Relaxed structures from a DFT study of a free-standing (0001) film of 7 cation layers cut from wurtzite (P63mc) ZnO; 2×2 cell, with 2 × (OH⁻ added on the positive face and H⁺ added on the negative face), doped with 1 Be for Zn per 36 Å² cell

They can include metastable forms, forms that only their symmetry keeps from distorting, and reference structures, such as a clean host or a free molecule. Many lattices were held, and may come from another functional. Learned potentials proposed many of the starting structures, and made any amorphous part.

A film (1 Be, 4 H, 30 O and 27 Zn atoms), relaxed in r2SCAN+rVV10:
62
Lattice="6.4613 0 0 3.2307 5.5957 0 0 0 33.4" pbc="T T F"
H 6.494 1.858 7.014
H 4.878 4.655 7.014
O 6.473 1.846 7.978
O 3.252 1.851 7.953
O 4.858 4.643 7.978
O 8.098 4.648 7.955
Zn 4.749 0.85 8.558
Zn 1.731 0.973 8.633
Zn 3.134 3.648 8.56
Zn 6.576 3.771 8.633
O 1.6 0.898 10.569
O 4.847 0.908 10.555
O 3.232 3.704 10.557
O 6.446 3.695 10.569
Zn 3.238 1.843 11.2
Zn 6.442 1.828 11.223
Zn 4.827 4.626 11.224
Zn 8.084 4.642 11.198
O 3.221 1.832 13.169
O 6.452 1.833 13.183
O 4.837 4.632 13.184
O 8.067 4.633 13.166
Zn 1.609 0.904 13.823
Zn 4.833 0.898 13.821
Zn 3.215 3.696 13.814
Zn 6.457 3.701 13.817
O 1.603 0.901 15.788
O 4.832 0.899 15.787
O 3.212 3.698 15.778
O 6.455 3.699 15.78
Zn 3.219 1.837 16.431
Zn 6.447 1.836 16.428
Zn 4.832 4.624 16.411
Zn 8.064 4.631 16.438
O 3.22 1.842 18.395
O 6.45 1.842 18.393
O 4.835 4.615 18.372
O 8.066 4.635 18.405
Zn 1.604 0.884 19
Zn 4.835 0.908 19.036
Zn 6.446 3.707 19.049
Zn 3.225 3.708 19.051
O 1.606 0.852 20.95
O 4.836 0.929 21.004
O 3.225 3.711 21.019
O 6.447 3.711 21.018
Zn 3.189 1.836 21.59
Zn 6.484 1.836 21.59
Zn 4.837 4.609 21.735
Zn 8.066 4.651 21.671
O 6.705 1.691 23.55
O 2.972 1.691 23.551
O 8.067 4.749 23.604
Be 1.607 0.86 23.688
O 4.833 4.86 23.7
Zn 4.837 1.027 24.069
Zn 3.132 3.611 24.416
Zn 6.559 3.602 24.421
O 4.844 2.664 25.305
O 8.078 3.444 25.778
H 4.842 2.547 26.259
H 1.621 2.701 26.386

A film (1 Be, 4 H, 30 O and 27 Zn atoms), relaxed in r2SCAN+rVV10:
62
Lattice="6.4613 0 0 3.2307 5.5957 0 0 0 33.6" pbc="T T F"
H 6.489 1.858 7.009
H 4.874 4.654 7.01
O 6.472 1.848 7.973
O 3.253 1.855 7.956
O 4.857 4.645 7.974
O 8.099 4.652 7.955
Zn 4.75 0.853 8.56
Zn 1.73 0.975 8.627
Zn 3.134 3.651 8.561
Zn 6.577 3.773 8.629
O 1.601 0.903 10.564
O 4.848 0.913 10.557
O 3.232 3.711 10.558
O 6.448 3.699 10.566
Zn 3.238 1.848 11.198
Zn 6.445 1.832 11.222
Zn 4.83 4.632 11.22
Zn 8.084 4.647 11.199
O 3.225 1.838 13.168
O 6.457 1.84 13.182
O 4.842 4.642 13.179
O 8.071 4.638 13.169
Zn 1.614 0.91 13.827
Zn 4.838 0.907 13.82
Zn 3.225 3.703 13.812
Zn 6.457 3.708 13.818
O 1.61 0.91 15.791
O 4.839 0.91 15.786
O 3.229 3.707 15.776
O 6.449 3.708 15.781
Zn 3.224 1.848 16.431
Zn 6.455 1.847 16.43
Zn 4.838 4.64 16.438
Zn 8.07 4.633 16.41
O 3.225 1.852 18.396
O 6.456 1.851 18.395
O 4.84 4.643 18.405
O 8.071 4.621 18.371
Zn 1.61 0.916 19.035
Zn 4.841 0.89 18.996
Zn 3.221 3.717 19.054
Zn 6.46 3.717 19.053
O 4.841 0.853 20.945
O 1.611 0.93 21.005
O 3.222 3.718 21.023
O 6.46 3.718 21.022
Zn 3.262 1.839 21.582
Zn 6.421 1.839 21.582
Zn 8.071 4.616 21.742
Zn 4.841 4.654 21.68
O 3.478 1.696 23.54
O 6.207 1.695 23.54
O 4.842 4.742 23.622
Be 4.842 0.865 23.706
O 8.072 4.865 23.704
Zn 1.612 1.034 24.049
Zn 3.327 3.589 24.42
Zn 6.359 3.589 24.419
O 1.613 2.668 25.297
O 4.844 3.202 25.757
H 1.613 2.517 26.246
H 4.844 3.678 26.591

A film (1 Be, 4 H, 30 O and 27 Zn atoms), relaxed in r2SCAN+rVV10:
62
Lattice="6.4613 0 0 3.2307 5.5957 0 0 0 33.3" pbc="T T F"
H 6.488 1.911 7.019
H 4.873 4.708 7.02
O 3.25 1.906 7.968
O 6.47 1.9 7.983
O 4.855 4.698 7.983
O 8.096 4.704 7.973
Zn 4.748 0.907 8.572
Zn 1.727 1.027 8.64
Zn 3.134 3.703 8.571
Zn 6.572 3.824 8.641
O 1.6 0.955 10.576
O 4.849 0.967 10.568
O 3.235 3.762 10.567
O 6.445 3.753 10.577
Zn 3.237 1.9 11.207
Zn 6.446 1.887 11.235
Zn 4.829 4.686 11.235
Zn 8.085 4.698 11.2
O 3.221 1.892 13.177
O 6.458 1.893 13.193
O 4.84 4.693 13.194
O 8.07 4.689 13.168
Zn 1.612 0.962 13.84
Zn 4.835 0.956 13.817
Zn 3.218 3.757 13.822
Zn 6.46 3.762 13.826
O 1.612 0.958 15.807
O 4.841 0.953 15.779
O 3.222 3.759 15.785
O 6.462 3.76 15.788
Zn 3.239 1.896 16.428
Zn 6.445 1.896 16.425
Zn 4.841 4.677 16.434
Zn 8.073 4.692 16.443
O 3.252 1.901 18.39
O 6.432 1.9 18.388
O 4.843 4.664 18.399
O 8.073 4.695 18.407
Zn 1.611 0.965 18.937
Zn 4.842 0.953 19.085
Zn 3.215 3.756 19.064
Zn 6.47 3.754 19.064
O 1.612 0.973 20.874
O 3.198 3.761 21.038
O 6.489 3.759 21.038
O 4.844 0.943 21.061
Zn 4.844 4.733 21.547
Zn 3.181 1.866 21.633
Zn 6.508 1.865 21.638
Zn 8.074 4.692 21.774
O 4.844 4.898 23.473
O 3.041 1.796 23.576
O 6.649 1.795 23.581
O 8.074 4.702 23.844
Be 1.617 0.904 24.122
Zn 3.347 3.73 24.139
Zn 6.34 3.73 24.144
Zn 4.843 1.093 24.185
O 4.842 2.866 25.328
O 1.626 0.621 25.647
H 1.642 1.351 26.265
H 4.843 2.999 26.281

A film (1 Be, 4 H, 30 O and 27 Zn atoms), relaxed in r2SCAN+rVV10:
62
Lattice="6.4613 0 0 3.2307 5.5957 0 0 0 33.3" pbc="T T F"
H 6.53 1.872 7.007
H 4.884 4.717 7.008
O 3.239 1.87 7.947
O 6.481 1.869 7.969
O 4.859 4.678 7.971
O 8.101 4.677 7.95
Zn 4.751 0.884 8.538
Zn 3.141 3.672 8.54
Zn 6.575 3.795 8.614
Zn 1.73 0.999 8.665
O 4.858 0.948 10.534
O 3.249 3.732 10.537
O 1.61 0.93 10.602
O 6.448 3.723 10.551
Zn 8.093 4.675 11.147
Zn 3.262 1.881 11.207
Zn 6.439 1.867 11.233
Zn 4.836 4.643 11.232
O 8.079 4.669 13.102
O 3.256 1.878 13.182
O 6.441 1.879 13.198
O 4.849 4.64 13.198
Zn 1.621 0.938 13.753
Zn 4.845 0.893 13.849
Zn 3.193 3.749 13.832
Zn 6.504 3.754 13.835
O 1.618 0.938 15.706
O 4.848 0.736 15.819
O 3.055 3.832 15.799
O 6.642 3.833 15.801
Zn 3.233 1.877 16.328
Zn 6.463 1.876 16.326
Zn 4.848 4.656 16.299
Be 8.079 4.654 16.367
O 8.079 4.646 18.011
O 4.848 4.643 18.246
O 3.232 1.879 18.283
O 6.464 1.879 18.282
Zn 4.848 0.87 18.795
Zn 1.617 0.906 18.86
Zn 3.197 3.773 18.862
Zn 6.499 3.773 18.861
O 1.617 0.877 20.81
O 4.848 0.857 20.755
O 3.22 3.778 20.835
O 6.477 3.778 20.834
Zn 3.245 1.863 21.299
Zn 6.451 1.863 21.299
Zn 4.849 4.647 21.58
Zn 8.079 4.658 21.61
O 3.239 1.842 23.232
O 6.456 1.842 23.232
O 4.848 4.683 23.596
O 8.079 4.691 23.614
Zn 1.617 1.014 23.907
Zn 4.847 1.017 23.942
Zn 3.234 3.563 24.214
Zn 6.462 3.563 24.214
O 1.616 2.575 25.329
O 4.847 2.582 25.342
H 1.615 2.433 26.279
H 4.846 2.449 26.293

A film (1 Be, 4 H, 30 O and 27 Zn atoms), relaxed in r2SCAN+rVV10:
62
Lattice="6.4613 0 0 3.2307 5.5957 0 0 0 33.3" pbc="T T F"
H 6.501 1.939 7.013
H 4.914 4.681 7.015
O 3.259 1.896 7.95
O 6.477 1.897 7.975
O 4.868 4.682 7.978
O 8.088 4.682 7.954
Zn 4.759 0.89 8.543
Zn 3.138 3.696 8.547
Zn 1.733 1.015 8.614
Zn 6.578 3.813 8.671
O 4.867 0.95 10.539
O 3.245 3.759 10.543
O 1.607 0.941 10.551
O 6.457 3.741 10.608
Zn 3.252 1.889 11.154
Zn 6.456 1.857 11.235
Zn 4.826 4.684 11.236
Zn 8.109 4.696 11.209
O 3.237 1.871 13.109
O 6.468 1.846 13.2
O 4.829 4.691 13.2
O 8.105 4.69 13.184
Zn 6.47 3.741 13.739
Zn 3.233 3.697 13.833
Zn 1.659 0.968 13.854
Zn 4.815 0.963 13.85
O 6.466 3.734 15.688
O 1.794 1.041 15.822
O 4.677 1.04 15.819
O 3.235 3.53 15.8
Zn 6.465 1.878 16.328
Zn 4.848 4.661 16.303
Zn 8.084 4.661 16.305
Be 3.235 1.881 16.378
O 3.236 1.887 18.027
O 4.85 4.653 18.249
O 8.082 4.654 18.25
O 6.466 1.889 18.282
Zn 1.656 0.939 18.794
Zn 4.814 0.94 18.795
Zn 3.235 3.717 18.857
Zn 6.466 3.763 18.921
O 1.632 0.894 20.755
O 4.835 0.894 20.756
O 3.234 3.767 20.833
O 6.464 3.776 20.882
Zn 3.233 1.868 21.337
Zn 6.464 1.854 21.302
Zn 4.842 4.674 21.574
Zn 8.087 4.674 21.574
O 6.464 1.825 23.234
O 3.233 1.829 23.257
O 4.844 4.686 23.592
O 8.084 4.687 23.592
Zn 1.614 1.008 23.946
Zn 4.852 1.008 23.946
Zn 3.233 3.565 24.21
Zn 6.464 3.563 24.188
O 1.612 2.582 25.335
O 4.854 2.582 25.335
H 1.601 2.457 26.287
H 4.865 2.456 26.287

A film (1 Be, 4 H, 30 O and 27 Zn atoms), relaxed in r2SCAN+rVV10:
62
Lattice="6.4613 0 0 3.2307 5.5957 0 0 0 33.2" pbc="T T F"
H 6.768 1.766 6.979
H 4.897 5.001 6.98
O 8.078 4.678 7.668
O 6.651 1.773 7.937
O 4.847 4.897 7.939
O 3.003 1.749 8.009
Zn 4.698 0.862 8.339
Zn 3.083 3.659 8.342
Zn 6.569 3.809 8.414
Be 1.716 1.007 8.57
O 1.588 0.934 10.17
O 4.843 0.936 10.319
O 3.22 3.748 10.322
O 6.443 3.735 10.342
Zn 3.209 1.866 10.9
Zn 6.457 1.851 10.937
Zn 4.818 4.693 10.936
Zn 8.077 4.679 10.972
O 3.21 1.865 12.878
O 6.459 1.865 12.9
O 4.835 4.684 12.898
O 8.065 4.674 12.93
Zn 4.829 0.951 13.549
Zn 3.225 3.728 13.532
Zn 6.445 3.734 13.538
Zn 1.609 0.944 13.571
O 1.608 0.945 15.533
O 4.836 0.948 15.519
O 3.225 3.734 15.498
O 6.45 3.735 15.503
Zn 4.837 4.663 16.149
Zn 8.069 4.665 16.138
Zn 3.225 1.883 16.177
Zn 6.451 1.882 16.174
O 3.224 1.893 18.145
O 6.454 1.892 18.143
O 4.837 4.657 18.111
O 8.069 4.657 18.103
Zn 1.609 0.922 18.74
Zn 4.84 0.92 18.74
Zn 3.22 3.767 18.806
Zn 6.454 3.767 18.804
O 1.611 0.887 20.7
O 4.842 0.886 20.7
O 3.226 3.782 20.778
O 6.458 3.782 20.777
Zn 3.227 1.869 21.24
Zn 6.458 1.869 21.24
Zn 4.842 4.67 21.519
Zn 8.073 4.67 21.52
O 3.226 1.844 23.17
O 6.457 1.844 23.17
O 4.842 4.696 23.533
O 8.073 4.696 23.533
Zn 1.611 1.021 23.868
Zn 4.841 1.021 23.869
Zn 3.227 3.572 24.139
Zn 6.457 3.572 24.14
O 1.61 2.588 25.269
O 4.841 2.589 25.269
H 1.608 2.457 26.221
H 4.838 2.457 26.221

A film (1 Be, 4 H, 30 O and 27 Zn atoms), relaxed in r2SCAN+rVV10:
62
Lattice="6.4613 0 0 3.2307 5.5957 0 0 0 33.5" pbc="T T F"
H 4.85 4.69 7.02
H 3.474 1.757 7.228
O 4.853 4.69 7.983
O 3.274 1.872 8.164
O 6.238 1.794 8.279
O 8.053 4.938 8.282
Zn 1.492 1.023 8.661
Zn 6.565 3.701 8.653
Zn 3.119 3.839 8.664
Be 5.05 0.846 8.842
O 4.869 0.95 10.461
O 1.646 0.942 10.601
O 3.266 3.745 10.605
O 6.47 3.756 10.631
Zn 3.283 1.864 11.202
Zn 6.459 1.878 11.203
Zn 8.091 4.705 11.201
Zn 4.871 4.682 11.266
O 3.262 1.875 13.168
O 6.477 1.874 13.172
O 4.865 4.686 13.218
O 8.101 4.692 13.17
Zn 1.638 0.963 13.829
Zn 4.869 0.95 13.845
Zn 3.243 3.741 13.815
Zn 6.492 3.743 13.811
O 1.636 0.959 15.797
O 4.865 0.954 15.806
O 3.247 3.746 15.778
O 6.484 3.747 15.775
Zn 3.249 1.894 16.446
Zn 6.482 1.895 16.444
Zn 4.866 4.676 16.411
Zn 8.095 4.674 16.426
O 3.247 1.9 18.413
O 6.477 1.9 18.411
O 4.863 4.665 18.374
O 8.093 4.664 18.384
Zn 1.63 0.929 19.005
Zn 4.862 0.93 19.007
Zn 3.249 3.773 19.073
Zn 6.476 3.773 19.073
O 1.631 0.896 20.962
O 4.862 0.897 20.965
O 3.247 3.791 21.042
O 6.477 3.791 21.043
Zn 3.246 1.877 21.504
Zn 6.478 1.877 21.504
Zn 4.862 4.68 21.78
Zn 8.093 4.679 21.778
O 3.25 1.852 23.432
O 6.481 1.853 23.433
O 4.865 4.705 23.793
O 8.096 4.705 23.791
Zn 1.635 1.03 24.13
Zn 4.866 1.03 24.129
Zn 3.25 3.582 24.399
Zn 6.481 3.582 24.399
O 1.635 2.598 25.529
O 4.866 2.598 25.528
H 1.635 2.467 26.48
H 4.866 2.466 26.48
